DFT results

Calculations on the surface reaction HCOOH_ads → HCO_ads + OH_ads on Mo(321) with a F precoverage of 10.8 × 10¹⁴ atoms/cm² (surface cell area 1.11 nm²) with harmonic transition-state theory on optB88-vdW//rev-vdW-DF2 (remark: the same calculation in rev-vdW-DF2 missed its lab check on clean surfaces' barriers; any barrier to entering the layer is left out) yield a log10 of the reaction probability per collision from the gas (300 °C, if the layer doesn't block it) of -3.2. With harmonic transition-state theory on rev-vdW-DF2, we obtain for the surface reaction Ru(CH2CHCHCH2)(CO)3_ads → Ru(CO)3_ads + CH2CHCHCH2_ads on Ru(0001) with a H precoverage of 10.1 × 10¹⁴ atoms/cm² (surface cell area 1.59 nm²) (remark: this method missed its lab check on clean surfaces' barriers; the barrier may be too high, as the path starts above the reactants' lowest state; the search may have missed a lower arrangement of the layer; no saddle was found on the path; may be too fast, as any rise to the separated fragments isn't counted) a log10 of the reaction probability per collision from the gas (300 °C, if the layer doesn't block it) of 0.0.